DFT results

HSE06+D3 predicts that Sn3WSe5 (Pc) has a volume of 23.6 Å³ per atom.